Calculated properties

aqueous [Au(C2H3O2)2]⁻, linear, singlet, ligand bound by 2 carboxyl O; ligand, in any protonation state: acetate by B3LYP-D4/C-PCM with 12 explicit outer waters -> mean bond length from Au to the ligand's carboxyl O 2.044 Å, number of hydrogen bonds donated to the outer waters 0.00, number of hydrogen bonds accepted from the outer waters 6